cubic perovskite F$_{3}$KYb; r²SCAN+rVV10 (remark: doubtful); directionally averaged hole effective mass (harmonic mean): 1.209 m_0
CsBe4As3 in P4/mmm; mBEEF; directionally averaged hole effective mass (harmonic mean): 0.289 m_0
GaInSSe in Pmn2$_{1}$; GGA-PBEsol (remark: doubtful: it relaxed to a cell whose proportions differ from the given one's by over 8%); directionally averaged hole effective mass (harmonic mean): 0.397 m_0
BaHfS$_{4}$Sr in Cmmm, +0.5% isotropic strain within the (001) plane; BLYP (remark: doubtful); directionally averaged hole effective mass (harmonic mean): 0.865 m_0